Computed values

PBEsol run on wurtzite AlAs [P63mc], -3.6% uniaxial strain along [11-20] finished: average lateral strain = 0.883 %
PBE run on C5 Ta8 [R-3m, rhombohedral], ε_[0001] = -1.5%, uniaxial finished: average lateral strain = 0.468 %
PBEsol run on schreibersite (triiron phosphide), ε_[001] = -1%, uniaxial finished: average lateral strain = 0.345 %
PBEsol run on Ge5 Si7 [P3m1, trigonal], ε_[1-100] = -1%, uniaxial finished: average lateral strain = 0.223 %
PBEsol run on Cd4 Mg1 Se5 [I-4m2, tetragonal], ε_[110] = +2%, uniaxial finished: average lateral strain = -0.838 %
PBE run on CuPt-ordered Ga2AsSb, ε_[1-100] = -3%, uniaxial finished: average lateral strain = 0.734 %
r2SCAN run on InS [I4/mcm], +1.5% uniaxial strain along [110] finished: average lateral strain = -0.397 %
PBEsol run on Cr1 In2 O6 [P-31m, trigonal], ε_[0001] = +3%, uniaxial finished: average lateral strain = -0.850 %
PBEsol run on Zn8S7Te [P3m1], +1.2% uniaxial strain along [11-20] finished: average lateral strain = -0.349 %
r2SCAN run on C4 Nb3 Ta3 Ti2 [P3m1, trigonal], ε_[0001] = -1%, uniaxial finished: average lateral strain = 0.178 %